DFT results

Q: What does LAK ΔSCF on r2SCAN geometries give for a Zn atom (neighbours O at 1.91, 1.94 and 2.00 Å; H at 1.71 Å; nearest metal Ga at 2.86 Å; 1.71 Å from the defect) at an O vacancy holding two H (charge +2; as one H on metal and a hydroxyl; the missing O was bonded to 1 Ga and 3 Zn; nearest metals Zn at 1.8 Å, Zn at 1.9 Å, Zn at 2.1 Å, Ga at 2.4 Å and In at 3.4 Å) in amorphous InGaZnO_x (In/Ga/Zn molar ratio 1/2/1) (remark: not checked against measurements; a learned potential made the glass; without the cell's charged background, about 0.2 eV higher per unit of positive charge)?
A: The ΔBE(Zn 2p) relative to the Zn mean in the defect-free film is 0.38 eV.

Q: What does HSE06 ΔSCF on r2SCAN geometries give for a Zn atom (neighbours O at 1.90, 1.90, 2.04 and 2.22 Å; nearest metal Zn at 2.88 Å; 2.04 Å from the defect) at an O vacancy (charge +2; the missing O was bonded to 1 In and 3 Zn; nearest metals Zn at 2.0 Å, In at 2.3 Å, Zn at 2.4 Å, Zn at 2.5 Å and In at 3.6 Å) in amorphous InGaZnO_x (In/Ga/Zn molar ratio 5/1/6) (remark: not checked against measurements; a learned potential made the glass; without the cell's charged background, about 0.2 eV higher per unit of positive charge)?
A: The ΔBE(Zn 2p) relative to the Zn mean in the defect-free film is 0.71 eV.

Q: What does r2SCAN ΔSCF give for a random atom in low-density amorphous InGaZnO₄ (5.24 g/cm³) (defect-free) (remark: not checked against measurements; a learned potential made the glass)?
A: The average Zn 2p chemical shift from the mean zinc binding energy in the defect-free film (16 sites) is 0.16 eV, the lowest Zn 2p core-level shift among 16 sites, relative to the mean Zn 2p binding energy of the defect-free film is -0.48 eV, the Zn 2p BE shift vs. the defect-free film's Zn mean (highest of 16 sites) is 0.82 eV and the Zn 2p ΔBE spread (1σ over 16 sites) is 0.37 eV.

Q: What does HSE06 ΔSCF give for a Zn atom (bonded to 4 O at 1.91 to 2.12 Å; 4.7 Å into the amorphous InGa3Zn2O8 from the interface) in a stack of amorphous Al₂O₃ film on amorphous InGa₃Zn₂O₈ (remark: atoms' shifts narrowly missed their lab check; one small model of the interface)?
A: The Zn 2p chemical shift from the average binding energy in the bulk-like region of the amorphous InGa₃Zn₂O₈ is -0.37 eV.

Q: What does HSE06 ΔSCF give for a Zn atom (bonded to 4 O at 1.94 to 2.06 Å; 2.3 Å from the defect's centre; 7.0 Å into the amorphous InGaZnO4 from the interface) at an O vacancy (charge 0; 6.4 Å into the amorphous InGaZnO4 from the interface) in a stack of amorphous Al₂O₃ film on amorphous InGaZnO₄ (remark: atoms' shifts narrowly missed their lab check; one small model of the interface)?
A: The Zn 2p binding energy shift relative to the average inside the defect-free amorphous InGaZnO₄ is 0.01 eV.

Task: estimate the r2SCAN ΔSCF result for a Zn atom (neighbours O at 1.93, 1.95, 1.98 and 2.06 Å; nearest metal Zn at 2.88 Å) in amorphous In-Ga-Zn oxide (In:Ga:Zn = 5:1:3) (defect-free, quenched sample 3) (remark: not checked against measurements; a learned potential made the glass).
Answer: ΔBE(Zn 2p) relative to the Zn mean in the defect-free film -0.06 eV

Q: What does r2SCAN ΔSCF give for a Zn atom (neighbours O at 1.95, 1.96, 2.04 and 2.17 Å; nearest metal Zn at 2.84 Å; 1.99 Å from the defect) at an O vacancy (charge +2; the missing O was bonded to 1 In, 1 Ga and 1 Zn; nearest metals Zn at 2.0 Å, Ga at 2.5 Å, In at 2.5 Å, Zn at 3.2 Å and Ga at 3.6 Å) in amorphous InGaZnO_x (In/Ga/Zn molar ratio 4/2/3) (remark: not checked against measurements; a learned potential made the glass; without the cell's charged background, about 0.2 eV higher per unit of positive charge)?
A: The ΔBE(Zn 2p) relative to the Zn mean in the defect-free film is 1.10 eV.

Q: What does HSE06 ΔSCF on r2SCAN geometries give for a Zn atom (neighbours O at 1.92, 1.98 and 2.00 Å; H at 1.68 Å; nearest metal In at 2.79 Å; 1.68 Å from the defect) at interstitial H (charge -1; as H on metal; nearest metals Zn at 1.7 Å, In at 1.9 Å, Zn at 2.5 Å, Ga at 3.0 Å and In at 3.1 Å) in amorphous InGaZnO_x (In/Ga/Zn molar ratio 3/1/1) (remark: not checked against measurements; a learned potential made the glass; usually not the lowest form at this charge; without the cell's charged background, about 0.2 eV higher per unit of positive charge)?
A: The ΔBE(Zn 2p) relative to the Zn mean in the defect-free film is 0.17 eV.

Q: What does r2SCAN ΔSCF give for a Zn atom (neighbours O at 1.93, 2.01 and 2.03 Å; H at 1.67 Å; nearest metal Zn at 2.74 Å; 1.67 Å from the defect) at an O vacancy holding one H (charge +1; as H on metal; the missing O was bonded to 1 In, 1 Ga and 2 Zn; nearest metals Zn at 2.0 Å, Zn at 2.0 Å, Ga at 2.2 Å, In at 2.9 Å and Zn at 3.1 Å) in amorphous InGaZnO_x (In/Ga/Zn molar ratio 2/1/2) (remark: not checked against measurements; a learned potential made the glass; includes a lasting rearrangement of the glass; without the cell's charged background, about 0.2 eV higher per unit of positive charge)?
A: The ΔBE(Zn 2p) relative to the Zn mean in the defect-free film is 0.68 eV.

Task: estimate the r2SCAN ΔSCF result for a Zn atom (neighbours O at 1.93, 2.00 and 2.02 Å; H at 1.69 Å; nearest metal Zn at 3.06 Å; 1.69 Å from the defect) at an O vacancy holding one H (charge +1; as H on metal; the missing O was bonded to 3 In and 1 Zn; nearest metals Zn at 2.1 Å, In at 2.1 Å, In at 2.6 Å, In at 3.1 Å and In at 3.2 Å) in amorphous In-Zn mixed oxide with a molar In-to-Zn ratio of 1:2 (remark: not checked against measurements; a learned potential made the glass; without the cell's charged background, about 0.2 eV higher per unit of positive charge).
Answer: ΔBE(Zn 2p) relative to the Zn mean in the defect-free film 0.00 eV

Task: estimate the HSE06 ΔSCF on r2SCAN geometries result for a Zn atom (neighbours O at 1.91, 1.97 and 2.08 Å; H at 1.61 Å; nearest metal Zn at 3.03 Å; 1.61 Å from the defect) at an O vacancy holding one H (charge -1; as H on metal; the missing O was bonded to 2 In and 1 Zn; nearest metals Zn at 1.8 Å, In at 2.1 Å, In at 2.3 Å, In at 3.3 Å and In at 3.4 Å) in amorphous InGaZnO_x (In/Ga/Zn molar ratio 2/1/3) (remark: not checked against measurements; a learned potential made the glass; metals trap two of the electrons, and in HSE06 such forms are almost never as stable as charge +1; includes a lasting rearrangement of the glass; without the cell's charged background, about 0.2 eV higher per unit of positive charge).
Answer: ΔBE(Zn 2p) relative to the Zn mean in the defect-free film 0.40 eV

Q: What does r2SCAN ΔSCF give for a Zn atom (neighbours O at 1.93, 2.00 and 2.04 Å; H at 1.67 Å; nearest metal Zn at 2.66 Å; 1.67 Å from the defect) at an O vacancy holding one H (charge +1; as H on metal; the missing O was bonded to 2 In and 2 Zn; nearest metals Zn at 1.9 Å, In at 2.1 Å, In at 2.9 Å, Zn at 3.1 Å and Ga at 3.1 Å) in amorphous In-Ga-Zn oxide (In:Ga:Zn = 3:1:2) (remark: not checked against measurements; a learned potential made the glass; without the cell's charged background, about 0.2 eV higher per unit of positive charge)?
A: The ΔBE(Zn 2p) relative to the Zn mean in the defect-free film is 0.20 eV.

Q: What does PBEsol ΔSCF on HSE06 geometries give for a Zn atom (bonded to 4 O at 1.90 to 2.04 Å; 2.5 Å from the defect's centre; 2.0 Å into the amorphous InGaZn4O7 from the interface) at an O vacancy with added 2 H (charge +2; 0.1 Å into the amorphous InGaZn4O7 from the interface) in a stack of amorphous HfO₂ film on amorphous InGaZn₄O₇ (remark: atoms' shifts narrowly missed their lab check; one small model of the interface; includes a wider rearrangement of the stack)?
A: The ΔBE (Zn 2p, same atom, with defect minus without) is 0.37 eV, the initial-state contribution to the Zn 2p core-level shift relative to the same atom without the defect is 0.30 eV and the final-state component of the Zn 2p CLS vs. the same atom in the defect-free cell is 0.07 eV.

Task: estimate the r2SCAN ΔSCF on HSE06 geometries result for a Zn atom (bonded to 5 O at 2.00 to 2.28 Å; 3.8 Å into the amorphous InGaZnO4 from the interface) in a stack of amorphous HfO₂ film on amorphous InGaZnO₄ (remark: atoms' shifts narrowly missed their lab check; one small model of the interface).
Answer: Zn 2p chemical shift from the average binding energy in the bulk-like region of the amorphous InGaZnO₄ 0.16 eV

Q: What does LAK ΔSCF on r2SCAN geometries give for a random atom in amorphous Ga-Zn mixed oxide with a molar Ga-to-Zn ratio of 1:2 (defect-free) (remark: not checked against measurements; a learned potential made the glass)?
A: The lowest Zn 2p core-level shift among 4 sites, relative to the mean Zn 2p binding energy of the defect-free film is -0.08 eV, the Zn 2p BE shift vs. the defect-free film's Zn mean (highest of 4 sites) is 0.33 eV and the Zn 2p ΔBE spread (1σ over 4 sites) is 0.17 eV.

Q: What does r2SCAN ΔSCF give for Mg on Zn's site in wurtzite ZnO in P63mc (charge 0, atom: Zn with 4 O at 1.97 to 1.98 Å, 3.2 Å from the defect) (remark: such values missed their lab check, which had only other elements)?
A: The Zn 2p core-level shift (CLS) referenced to the ideal bulk crystal is 0.02 eV, the initial-state term of ΔEB(Zn 2p) (defective minus perfect crystal) is 0.01 eV and the final-state term of the Zn 2p CLS (referenced to the defect-free bulk) is 0.01 eV.

Task: estimate the HSE06 ΔSCF on r2SCAN geometries result for a Zn atom (with a share of the trapped electrons; neighbours O at 1.94, 1.99 and 1.99 Å; nearest metal In at 2.53 Å; 4.38 Å from the defect) at interstitial H (charge -1; as a hydroxyl; nearest metals Zn at 2.6 Å, Zn at 2.6 Å, Ga at 2.6 Å, Ga at 2.6 Å and In at 2.9 Å) in amorphous InGaZnO_x (In/Ga/Zn molar ratio 1/1/2) (remark: not checked against measurements; a learned potential made the glass; metals trap two of the electrons, and in HSE06 such forms are almost never as stable as charge +1; includes a lasting rearrangement of the glass; without the cell's charged background, about 0.2 eV higher per unit of positive charge).
Answer: ΔBE(Zn 2p) relative to the Zn mean in the defect-free film 0.20 eV

Q: What does r2SCAN ΔSCF give for a Zn atom (with a share of the trapped electrons; neighbours O at 1.94 and 1.98 Å; nearest metal Ga at 2.43 Å; 1.22 Å from the defect) at an O vacancy holding one H (charge -1; as H on metal; the missing O was bonded to 2 Ga and 1 Zn; nearest metals Zn at 1.2 Å, Ga at 1.8 Å, Ga at 2.2 Å, Zn at 3.1 Å and Zn at 3.6 Å) in amorphous InGaZnO_x (In/Ga/Zn molar ratio 1/3/2) (remark: not checked against measurements; a learned potential made the glass; metals trap two of the electrons, and in HSE06 such forms are almost never as stable as charge +1; includes a lasting rearrangement of the glass; without the cell's charged background, about 0.2 eV higher per unit of positive charge)?
A: The ΔBE(Zn 2p) relative to the Zn mean in the defect-free film is 0.38 eV.

Task: estimate the r2SCAN ΔSCF on HSE06 geometries result for a Zn atom (bonded to 3 O at 1.84 to 1.95 Å; 1.8 Å from the defect's centre; 1.6 Å into the amorphous InGaZn4O7 from the interface) at an O vacancy with added 2 H (charge +4; 0.1 Å into the amorphous InGaZn4O7 from the interface) in a stack of amorphous Al₂O₃ film on amorphous InGaZn₄O₇ (remark: atoms' shifts narrowly missed their lab check; one small model of the interface; includes a wider rearrangement of the stack; the passivant doesn't stay bonded at the defect).
Answer: ΔBE (Zn 2p, same atom, with defect minus without) 1.86 eV

Q: What does LAK ΔSCF on r2SCAN geometries give for a Zn atom (with a share of the trapped electrons; neighbours O at 1.95, 2.08 and 2.09 Å; nearest metal Zn at 2.49 Å; 1.3 Å from the defect) at an O vacancy (charge 0; the missing O was bonded to 1 Ga and 3 Zn; nearest metals Zn at 1.3 Å, Zn at 1.6 Å, Zn at 1.8 Å, Ga at 2.3 Å and Zn at 3.3 Å) in amorphous Ga-Zn mixed oxide with a molar Ga-to-Zn ratio of 1:5 (remark: not checked against measurements; a learned potential made the glass)?
A: The ΔBE(Zn 2p) relative to the Zn mean in the defect-free film is 0.31 eV.

Q: What does r2SCAN ΔSCF give for a Zn atom (neighbours O at 1.96, 2.04 and 2.35 Å; H at 1.60 Å; nearest metal Ga at 2.64 Å; 1.6 Å from the defect) at an O vacancy holding one H (charge -1; as H on metal; the missing O was bonded to 1 Ga and 3 Zn; nearest metals Ga at 1.5 Å, Zn at 1.7 Å, Zn at 1.8 Å, Zn at 2.0 Å and Ga at 3.3 Å) in amorphous Ga-Zn mixed oxide with a molar Ga-to-Zn ratio of 1:1 (remark: not checked against measurements; a learned potential made the glass; metals trap two of the electrons, and in HSE06 such forms are almost never as stable as charge +1; without the cell's charged background, about 0.2 eV higher per unit of positive charge)?
A: The ΔBE(Zn 2p) relative to the Zn mean in the defect-free film is 0.55 eV.

Task: estimate the r2SCAN ΔSCF result for a Zn atom (neighbours O at 1.92, 2.01 and 2.01 Å; H at 1.66 Å; nearest metal Zn at 2.57 Å; 1.66 Å from the defect) at interstitial H (charge -1; as H on metal; nearest metals Zn at 1.7 Å, Zn at 1.8 Å, Zn at 2.4 Å, Zn at 2.6 Å and Zn at 2.6 Å) in amorphous In-Ga-Zn oxide (In:Ga:Zn = 1:1:4) (remark: not checked against measurements; a learned potential made the glass; usually not the lowest form at this charge; without the cell's charged background, about 0.2 eV higher per unit of positive charge).
Answer: ΔBE(Zn 2p) relative to the Zn mean in the defect-free film 0.21 eV

Q: What does HSE06 ΔSCF on r2SCAN geometries give for a Zn atom (neighbours O at 1.91, 1.94 and 2.05 Å; nearest metal Zn at 2.74 Å; 3.91 Å from the defect) at interstitial H (charge +1; as a hydroxyl; nearest metals Zn at 2.3 Å, Zn at 2.4 Å, Zn at 2.5 Å, Zn at 2.6 Å and Zn at 2.7 Å) in amorphous In-Zn mixed oxide with a molar In-to-Zn ratio of 1:3 (remark: not checked against measurements; a learned potential made the glass; without the cell's charged background, about 0.2 eV higher per unit of positive charge)?
A: The ΔBE(Zn 2p) relative to the Zn mean in the defect-free film is 1.02 eV.

Task: estimate the LAK ΔSCF on r2SCAN geometries result for a Zn atom (with a share of the trapped electrons; neighbours O at 1.97, 1.98 and 2.47 Å; nearest metal In at 2.53 Å; 2.32 Å from the defect) at interstitial H (charge -1; as a hydroxyl; nearest metals Zn at 2.3 Å, In at 2.5 Å, In at 2.6 Å, In at 2.6 Å and In at 2.8 Å) in amorphous InGaZnO_x (In/Ga/Zn molar ratio 4/1/1) (remark: not checked against measurements; a learned potential made the glass; it may ionize in a larger cell; metals trap two of the electrons, and in HSE06 such forms are almost never as stable as charge +1; without the cell's charged background, about 0.2 eV higher per unit of positive charge).
Answer: ΔBE(Zn 2p) relative to the Zn mean in the defect-free film -0.07 eV